Simulation summary

At the MS2 level, RbKPdBr₃Cl (#6) (remark: doubtful: it includes the strain energy of another functional's geometry) shows an enthalpy of mixing ΔH_mix from the Pmmm end members RbKPdBr₄ and RbKPdCl₄ of 0.916 meV atom⁻¹.